Within DFT-r2SCAN, orthorhombic Ga2MgPt2 (space group Pmmn) is found to have a distance between the nearest platinum and gallium atoms of 2.55 Å and a distance between the nearest magnesium and platinum atoms of 2.65 Å.
Within DFT-r2SCAN, trigonal Pt3Sc2Sn (space group P-3m1) is found to have a distance between the nearest platinum and tin atoms of 2.78 Å and a distance between the nearest scandium and platinum atoms of 2.78 Å.